Calculated properties

α-cristobalite SiO2(101) with a surface Cl concentration of 4.9 × 10¹⁴ atoms/cm², etch step (*O)SiCl3 + HCl(g) + H2O(g) → *OH + H2O(g) + SiCl4(g) (HCl breaking the last Si-O back bond, with H2O as the proton's relay; once the site has reacted with 2 HCl), computational cell spanning 1.63 nm² in the surface plane by RPBE//r²SCAN+rVV10 (remark: not checked against measurements) -> total binding energy of the two coadsorbed reactants relative to the free molecules and surface (negative if bound) 0.19 eV, relative energy of the separated products (separated reactants = 0) -0.55 eV, ΔE_rxn from isolated reactants to adsorbed products (before desorption) -0.51 eV, total desorption energy of the two gaseous products -0.04 eV
SiH2I adsorbed on Si-terminated NbSi2(10-12) precovered with 5.2 I per nm², 1.53 nm² cell by RPBE//rev-vdW-DF2 (remark: the same calculation in rev-vdW-DF2 missed its lab check on clean surfaces; the surface itself rearranges; an adsorbed state may be short-lived; a bond is so stretched that an adsorbate may be little more than its pieces; the clean surface was searched harder than the layer) -> coverage-induced change in adsorption energy from the clean surface (positive if weaker) 0.63 eV
amorphous Ga-Zn mixed oxide with a molar Ga-to-Zn ratio of 5:1, O atom (bonded to 3 Ga; 3.01 Å from the defect) at an O vacancy holding one H (charge +1; as H on metal; the missing O was bonded to 3 Ga; nearest metals Ga at 1.8 Å, Ga at 2.3 Å, Ga at 3.1 Å, Zn at 3.1 Å and Ga at 3.5 Å) by r²SCAN (remark: not checked against measurements; a learned potential made the glass; without the cell's charged background, about 0.2 eV higher per unit of positive charge; with the core hole its sign may differ) -> O 1s binding energy shift in the initial-state approximation, relative to the O mean in the pristine film 0.60 eV, initial-state O 1s core-level binding energy shift relative to the same atom in the defect-free structure 0.20 eV
thermal ALD of NiSi on Ni/Si-terminated NiSi(010) (axes b < a < c) from Ni(EtCp)2, then SiH3N(CH3)2, doses: 10 Pa for 2 s then 100 Pa for 10 s, with 5 s purges by a mean-field microkinetic model on optB88-vdW//rev-vdW-DF2 (worse than guessing on published processes) (remark: this model missed its lab check; growth from the precursor alone may be false; the model has no sink for the precursor's carbon, so any that stays limits growth; no growth of NiSi, with solid SiC favoured; that may be false, as this functional puts deposition too far uphill; not yet steady) -> net per-cycle Ni growth at 200 °C 0.00 atoms/nm², net per-cycle Si growth at 200 °C 0.00 atoms/nm²